Computed values

| formula | space group | case | theory | result |
|---|---|---|---|---|
| MgSc2GeO6 | R3 | - | PBEsol | lowest optical phonon at the zone centre (negative if imaginary) 201.4 cm⁻¹; mean electronic relative permittivity 4.341; long-wavelength refractive index (mean over directions) 2.083; birefringence (extraordinary less ordinary index) -0.057 |
| Fe2Al3 | P-3m1 | on the lattice of Fe2Ga3 | PET-OMat-S (machine-learned potential) | lowest optical phonon at the zone centre (negative if imaginary) 108.6 cm⁻¹ |
| LiLa2CuO2S2 | P-4m2 | +1.6% (100) biaxial strain, out-of-plane dimension fixed | r2SCAN | lowest optical phonon at the zone centre (negative if imaginary) 58.42 cm⁻¹; mean electronic relative permittivity 5.712; long-wavelength refractive index (mean over directions) 2.390 |
| CsRbSn2O3 | R-3m | (10-10) biaxial strain, ε = -2.4% | HSE06 | lowest optical phonon at the zone centre (negative if imaginary) 49.33 cm⁻¹ |
| tetragonal hafnium dioxide | - | - | HSE06 | lowest optical phonon at the zone centre (negative if imaginary) 78.35 cm⁻¹ |
| CaCu2P2 | P-3m1 | - | PET-OMAD-S (machine-learned potential) | lowest optical phonon at the zone centre (negative if imaginary) 91.16 cm⁻¹ |
| Zr3Te2Se | R32 | - | PET-OMat-S (machine-learned potential) | lowest optical phonon at the zone centre (negative if imaginary) 110.6 cm⁻¹ |
| ordered RbMgP0.5Sb0.5 | P4mm | - | PBEsol | lowest optical phonon at the zone centre (negative if imaginary) 63.52 cm⁻¹ |